Simulation summary

Q³ α-cristobalite SiO2(101) surface (4.9 SiOH nm⁻²), band of the Si-O stretch of OH bonded to Hf and Si (one mode per cell) at the reacting site after the step O-HfCl3* + NH3 → O-HfCl2(NH2)* + HCl (earlier: HfCl4 binds at O-H and loses Cl as HCl), 1.6 nm² surface cell | rev-vdW-DF2 (remark: the product may have lower forms) | mean length of the stretching bonds 1.684 Å
Si(100)-p(2×2) (clean, buckled dimers), band of the Hf-Cl stretch of Cl bonded to Hf (mixed with the motion of the slab's own bonds; the lower in wavenumber of 2 such; 2 modes per cell) at the reacting site after the step HfCl4 → HfCl3* + Cl*, 1.2 nm² surface cell | rev-vdW-DF2 (remark: the product may have lower forms) | mean length of the stretching bonds 2.370 Å
amorphous InGaZnO4 with 6.9 OH per nm², band of the Ga-O stretch of O bonded to three Ga and Zn (mixed with the Zn-O stretch of O bonded to three Ga and Zn; one mode per cell) at the reacting site before the step O-GaMe2* + H2O → O-GaMe(OH)* + CH4 (earlier: GaMe3 binds at O-H and loses Me as CH4), 1.2 nm² cell | rev-vdW-DF2 (remark: one small patch, and a learned potential made the glass) | mean length of the stretching bonds 1.956 Å
β-Si3N4(0001) surface terminated with 6.0 NH2 and 6.0 NH per nm², band of the symmetric N-H stretch of weakly hydrogen-bonded NH2 bonded to Si (4 modes per cell) at the reacting site before the step N-H* + HfCl4 → N-HfCl3* + HCl, 1.5 nm² surface cell | GGA-PBEsol | mean length of the stretching bonds 1.023 Å
hydroxylated m-HfO2(-111) with 2.3 terminal and 2.3 bridging OH groups per nm², band of the O-H stretch of hydrogen-bonded OH bonded to two Hf (2 modes per cell) at the reacting site before the step O-H* + SiH3(NSi2H6) → O-SiH3* + disilazane, 1.3 nm² surface cell | rev-vdW-DF2 | mean length of the stretching bonds 1.012 Å
bare Mo(110), band of the C-H stretch of CH3 bonded to C (the lower in wavenumber of 2 such; one mode per cell) at the reacting site after the step ZnEt2 → ZnEt* + Et*, 1.1 nm² cell | GGA-PBEsol (remark: the product may have lower forms) | mean length of the stretching bonds 1.183 Å